{"formula": "otherwise uncovered silicon (001) surface with 2×1 periodicity", "case": "reaction PH2* → PH* + H* (decomposition of an adsorbed fragment; the group's H moves to a surface Si atom that is two bonds from its site, and its P atom bonds to a surface Si atom that is two bonds from its site) at the two atoms of one dimer (Ge-PH2 and Ge-H), A = 2.36 nm² per surface cell", "xc": "r2SCAN+rVV10", "remark": "a bare dimer is flat rather than buckled in some state", "ΔE_ZPE of activation [eV]": -0.11, "zero-point correction to ΔE_rxn [eV]": 0.00}
{"formula": "Si(111), with one H on each top Si atom", "case": "etch step (*Si)SiH2Cl + H2O(g) → *SiH + SiH2Cl(OH)(g) (H2O breaking the last Si-Si back bond), 1.15 nm² cell", "xc": "r2SCAN+rVV10", "change in zero-point energy from the adsorbed state to the transition state [eV]": -0.06, "zero-point energy correction to the transition-state energy, relative to the separated reactants [eV]": -0.01, "zero-point energy change upon adsorption prior to reaction [eV]": 0.05, "reaction ZPE change, ΔZPE_rxn (separated products minus separated reactants) [eV]": 0.00}
{"formula": "α-quartz SiO2(0001) with 9.7 geminal silanols per nm²", "case": "etch step (*O)2Si(OH)2 + HF(g) + HF(g) → (*O)SiF(OH)2 + *OH + HF(g) (HF breaking the Si-O back bond, with a second HF as the proton's relay), 1.44 nm² cell", "xc": "r2SCAN+rVV10", "remark": "the saddle covers only a later part of the step", "change in zero-point energy from the adsorbed state to the transition state [eV]": 0.03, "zero-point energy correction to the transition-state energy, relative to the separated reactants [eV]": 0.19}
{"formula": "bare Re(0001)", "case": "etch step CH3Cl(g) → CH3 (on 3 Re) + Cl (on 3 Re) (CH3Cl breaking its C-Cl bond), 1.05 nm² cell", "xc": "r2SCAN+rVV10", "change in zero-point energy from the adsorbed state to the transition state [eV]": -0.10, "zero-point energy correction to the transition-state energy, relative to the separated reactants [eV]": -0.07, "zero-point energy change upon adsorption prior to reaction [eV]": 0.03, "ΔE_ZPE for the reaction, from isolated reactants to product [eV]": -0.07}
{"formula": "hydroxylated α-Al2O3(0001), with 15.3 bridging OH per nm²", "case": "reaction O-AlCl2* + H2O → O-AlCl(OH)* + HCl (co-reactant's ligand exchange; following O-H* + AlCl3 → O-AlCl2* + HCl; the grafted Al is bonded to one O and two OH of the surface), 1.37 nm² cell", "xc": "r2SCAN+rVV10", "remark": "the saddle covers only part of the step", "ΔE_ZPE of the intrinsic activation barrier (adsorbed state → TS) [eV]": -0.04, "zero-point energy correction to the transition-state energy relative to the separated reactants [eV]": 0.08}
{"formula": "clean GaN(000-1)-(2×2) with Ga adatoms", "case": "reaction Al(CH3)3(g) → Al(CH3)2* + CH3* (dissociative adsorption; Al(CH3)2 goes to the N rest atom and CH3 to the Ga adatom) at an adatom and the nearest rest atom (bare Ga and bare N), A = 1.05 nm² per surface cell", "xc": "r2SCAN+rVV10", "ΔE_ZPE of the intrinsic activation barrier (adsorbed state → TS) [eV]": 0.00, "zero-point energy correction to the transition-state energy relative to the separated reactants [eV]": 0.00, "ZPE shift of the initial-state adsorption energy (before reaction) [eV]": 0.00, "change in zero-point energy from the separated reactants to the product [eV]": 0.03}
{"formula": "β-Si3N4(0001) with 6.0 NH2 and 6.0 NH per nm²", "case": "etch step (*N)2(*NH)Si(NH2) + SF4(g) → (*N)2(*NH)SiF + SF3(NH2)(g) (SF4 replacing NH2), 1.50 nm² cell", "xc": "r2SCAN+rVV10", "change in zero-point energy from the adsorbed state to the transition state [eV]": -0.01, "zero-point energy correction to the transition-state energy, relative to the separated reactants [eV]": 0.02, "zero-point energy change upon adsorption prior to reaction [eV]": 0.03, "reaction ZPE change, ΔZPE_rxn (separated products minus separated reactants) [eV]": 0.02}
{"formula": "ruthenium (0001) surface with a quarter monolayer of oxygen adsorbed at hcp sites in a (2×2) pattern", "case": "reaction H2O → OH* + H* (dissociative adsorption), A = 1.01 nm² per surface cell", "xc": "r2SCAN+rVV10", "ΔE_ZPE of the intrinsic activation barrier (adsorbed state → TS) [eV]": -0.11, "zero-point energy correction to the transition-state energy relative to the separated reactants [eV]": -0.01, "ZPE shift of the initial-state adsorption energy (before reaction) [eV]": 0.10, "change in zero-point energy from the separated reactants to the product [eV]": 0.03}
{"formula": "fluorinated monoclinic ZrO2(-111), with 18.0 F per nm²", "case": "ligand transfer F* + TiCl4 → Cl* + TiFCl3, which hands Cl to a top Zr atom (originally bonded to 5 F and 3 O), 1.33 nm² cell", "xc": "r2SCAN+rVV10", "remark": "the starting site has a lower form; the surface is metastable, as it has a lower form", "change in zero-point energy from the adsorbed state to the transition state [eV]": -0.02, "zero-point energy correction to the transition-state energy, relative to the separated reactants [eV]": 0.02, "zero-point energy change upon adsorption prior to reaction [eV]": 0.04}
{"formula": "amorphous HfO2 (6.7 F nm⁻²)", "case": "etch step *HfF4 + *O + HF(g) + HF(g) → *HfF4-F + *O-H + HF(g) (HF splitting its H-F bond over HfF4 and O, with a second HF as the proton's relay), initial bond lengths at one Hf site: Hf–O 1.96, 2.03, 2.03 Å, Hf–F 2.16, 2.18, 2.25, 2.43 Å, cell area 1.19 nm²", "xc": "r2SCAN+rVV10", "remark": "one patch of a glass that a learned potential made; one site of one small amorphous model; the saddle covers only a later part of the step; the saddle may be that of another motion; the surface is metastable, as it has a lower form", "ZPE correction to the activation energy (from the start of the reaction path) [eV]": -0.01, "zero-point energy correction to the transition-state energy, relative to the separated reactants [eV]": 0.16}